{"compound": "alpha-Al₂O₃", "space_group": "R3̄c", "system": "Rh at the Al position (RhAl)", "method": "DFT-r2SCAN", "shortest Rh–O separation, defect charge -4 [angstrom]": 1.96, "off-center displacement of Rh (charge state -4) [angstrom]": 1.04}